DFT results

HfTeO5 in C2/c by DFT (r2SCAN) => mean phonon frequency (Hf) 160 cm-1, mean phonon frequency (Te) 280 cm-1, mean phonon frequency (O) 465 cm-1